| Compound | Symmetry | System | Theory | Work function [eV] |
|---|---|---|---|---|
| YAuIn2 | I4/mmm | (001) surface | r2SCAN meta-GGA | 4.13 |
| HfMoN2 | P63/mmc | (10-13) facet | r2SCAN meta-GGA | 3.54 |
| CaAg10Zn2 | Fmmm | (010) facet | r2SCAN meta-GGA | 4.11 |
| CaAsP2 | P-1 | (1-10) facet | r2SCAN meta-GGA | 4.94 |